{"formula": "Ir3Cu2", "sg": "R-3m", "case": "(10-11) surface, 6.9 Å film", "xc": "BEEF-vdW", "remark": "doubtful: it includes the strain energy of another functional's geometry", "surface energy [J m⁻²]": 2.4}
{"formula": "AgNi2GaF8", "sg": "Cmmm", "case": "neutral F vacancy (2-fold site), 24-atom cell", "xc": "r²SCAN50", "calculated energy gap between occupied and unoccupied states [eV]": 3.983, "total spin magnetic moment of the cell [μ_B]": 7, "largest on-site spin moment [μ_B]": 1.873}
{"formula": "MgGaAs", "sg": "C2, #5", "case": "(100) slab, 7.4 Å slab", "xc": "MACE-MPA-0 (machine-learned potential)", "remark": "doubtful", "surface energy [J m⁻²]": 0.4}
{"formula": "ZrAuGa", "case": "(11-20) slab, approximately 9 Å thick, with Ag on the outermost Au sites", "xc": "SOGGA", "calculated band gap Eg [eV]": 0.0}
{"formula": "LaIrIn2", "sg": "Cmcm, #63", "case": "(001) slab, 4.1 Å slab", "xc": "r²SCAN+SOC", "remark": "doubtful: it includes the strain energy of another functional's geometry", "surface energy [J m⁻²]": 1.2}
{"formula": "Ag2In3", "sg": "C2/m, #12", "case": "(100) slab, 9.0 Å slab", "xc": "r2SCAN", "mean nearest-neighbour (NN) spacing [Å]": 2.874, "film thickness measured between the outermost atomic centers [Å]": 7.731, "minimum interatomic distance [Å]": 2.853}
{"formula": "V2W5C2N5", "sg": "P3m1, #156", "xc": "PBEsol+DMFT", "highest long-lived on-site d-electron moment in the paramagnetic (PM) phase [μ_B]": 0.126, "max. d-shell μ_inst [μ_B]": 1.716}
{"formula": "lithium orthoniobate", "sg": "I-43m, #217", "case": "point defect Sr_Nb, sublattice concentration 1/4", "xc": "RS-DDH", "remark": "doubtful", "calculated largest energy gap near the Fermi level [eV]": 3.763}
{"formula": "Cu2Sb-type MnAlGe", "sg": "P4/nmm", "xc": "LDA", "net magnetization [μB/atom]": 0.7, "expt.": "saturation moment per atom = 0.567 μB (Cu2Sb type, spontaneous moment)"}
{"formula": "Ta3Pd", "sg": "Pm-3n, #223", "xc": "MACE-MPA-0 (machine-learned potential)", "volume [Å^3/atom]": 17}
{"formula": "Ga3P2As", "sg": "P3m1", "case": "Sn substituting for Ga (site 2 of 6), 1 in 24", "xc": "M06-SX", "remark": "doubtful", "calculated largest energy gap near the Fermi level [eV]": 1.193, "total spin magnetic moment of the cell [μ_B]": 0.000, "largest on-site spin moment [μ_B]": 0.000}
{"formula": "Sn2Ge2BSi7", "sg": "Cm", "case": "far pair", "xc": "PBEsol", "calculated energy gap between occupied and unoccupied states [eV]": 0.000}
{"formula": "Y4SiSe3", "sg": "I4/mmm, #139", "xc": "r²SCAN+SOC", "remark": "doubtful: it includes the strain energy of another functional's geometry", "formation energy from the elements [eV/atom]": -1.9}
{"formula": "Sr3YZn4", "sg": "P4/mmm, #123", "case": "point defect V_Zn^0 (5-fold site), supercell size: 32 atoms, reference: pure elements", "xc": "AM05", "remark": "doubtful: it includes the strain energy of another functional's geometry", "E_f [eV]": 1.1}
{"formula": "InBi", "sg": "P-6m2", "case": "(11-20) surface, 12.0 Å film", "xc": "PBEsol", "vacuum work function [eV]": 3.9}
{"formula": "Y4SnTe4", "sg": "C2/m, #12", "case": "(010) slab, 4.3 Å slab", "xc": "r2SCAN", "ionization potential [eV]": 4.6}
{"formula": "TiTa2Mo", "sg": "Immm, #71", "xc": "r2SCAN", "N(E) within ~0.2 eV of EF [states/eV per atom]": 1.051, "mean carrier speed at the Fermi energy [10⁵ m/s]": 4.087}
{"formula": "CoPtCu2", "sg": "I4/mmm, #139", "case": "(100) slab, 3.6 Å slab", "xc": "AM05", "N(E) within ~0.2 eV of EF [states/eV per atom]": 1.742, "spin polarization near the Fermi level [%]": -81.04, "largest on-site spin moment [μ_B]": 2.026}
{"formula": "Na2CdBr4", "sg": "Cmmm, #65", "xc": "DD-RSH-CAM", "calculated largest energy gap near the Fermi level [eV]": 6.128, "calculated energy gap between occupied and unoccupied states [eV]": 6.128}
{"formula": "Co6NiSi7", "sg": "C2/m, #12", "case": "point defect B_i^0, supercell size: 28 atoms, reference: pure elements", "xc": "LDA", "remark": "doubtful: it includes the strain energy of another functional's geometry", "E_f [eV]": 0.8}
{"formula": "CoAg2Al2", "sg": "I4mm, #107", "xc": "r²SCAN+rVV10", "N(E) within ~0.2 eV of EF [states/eV per atom]": 0.341, "spin polarization near the Fermi level [%]": -17.13, "largest on-site spin moment [μ_B]": 1.216}
{"formula": "Sr3Pt4Ge2", "sg": "C2/m, #12", "case": "(001) slab, 8.5 Å slab", "xc": "r2SCAN", "mean nearest-neighbour (NN) spacing [Å]": 2.646, "film thickness measured between the outermost atomic centers [Å]": 6.084, "minimum interatomic distance [Å]": 2.387}
{"formula": "NbW3S4Te4", "sg": "Pm, #6", "xc": "PBEsol+DMFT", "highest long-lived on-site d-electron moment in the paramagnetic (PM) phase [μ_B]": 0.125, "max. d-shell μ_inst [μ_B]": 1.694}
{"formula": "In4Ga2AlP7", "sg": "R3m, #160", "case": "point defect V_In^0 (site 4 of 4), supercell size: 42 atoms, reference: pure elements", "xc": "OFR2", "remark": "doubtful: it includes the strain energy of another functional's geometry", "E_f [eV]": 4.1}
{"formula": "YNi2In", "sg": "R-3m", "xc": "MACE-MPA-0 (machine-learned potential)", "volume [Å^3/atom]": 18}
{"formula": "Y6Al2N", "sg": "Fm-3m", "case": "neutral Al vacancy, 36-atom cell", "xc": "r2SCAN", "average outward movement of the atoms coordinating the defect site [Å]": 0.064, "largest atomic shift in the host crystal [Å]": 0.065}
{"formula": "In4Sb3Se", "sg": "I-42m, #121", "case": "point defect W_Sb (site 2 of 2), sublattice concentration 1/12", "xc": "PET-OMat-S (machine-learned potential)", "substitution energy E_sub [eV]": 4.8}
{"formula": "AuAgF6", "sg": "P312", "case": "neutral Ag interstitial, 24-atom cell", "xc": "r²SCAN+rVV10", "total spin magnetic moment of the cell [μ_B]": 1, "largest on-site spin moment [μ_B]": 0.219}
{"formula": "Cd7S3SeTe3", "sg": "R3m, #160", "case": "point defect V_Te^0 (site 3 of 3), 42-atom supercell", "xc": "HSE06", "calculated largest energy gap near the Fermi level [eV]": 0.979, "calculated energy gap between occupied and unoccupied states [eV]": 0.979}
{"formula": "potassium trichloride", "sg": "P-1, #2", "case": "(001) slab, 22.8 Å slab", "xc": "PBEsol", "surface energy [J m⁻²]": 0.1}
{"formula": "Sn2Si5C6Ge", "sg": "R3m, #160", "case": "point defect N_C (site 4 of 6), sublattice concentration 1/18", "xc": "r2SCAN", "N(E) within ~0.4 eV of EF [states/eV per atom]": 0.117}
{"formula": "PdAuSn6Sb2", "sg": "C2", "xc": "r2SCAN", "a-axis lattice constant [Å]": 12.02, "b-axis length [Å]": 6.425, "c-axis lattice parameter [Å]": 6.596, "ρ_calc [g cm⁻³]": 8.295, "mean nearest-neighbour (NN) spacing [Å]": 2.782, "β (conventional cell) [deg]": 98.36}